## perovskite YGaO3 in Pnma
r2SCAN+rVV10 results
bulk modulus: 206 GPa

## monoclinic ordered NaGa0.5Al0.5O2 in P2/m
r²SCAN results
bulk modulus: 143 GPa

## tetragonal TiRu2OsAl2 in P4/mmm
r²SCAN results
bulk modulus: 236 GPa

## tetragonal Hf5Os6Ga2 in I4/mmm
r²SCAN results
bulk modulus: 232 GPa

## tetragonal Ti2Fe2Os2AlSb in P-4m2
r²SCAN results
bulk modulus: 232 GPa

## tetragonal ZnAu2SiS4 in P-42c
r2SCAN+rVV10 results
bulk modulus: 14 GPa

## CsSn15Te15I in P1
r2SCAN+rVV10 results
bulk modulus: 30 GPa

## SrCaAlTaO6 in F-43m
r²SCAN results
bulk modulus: 191 GPa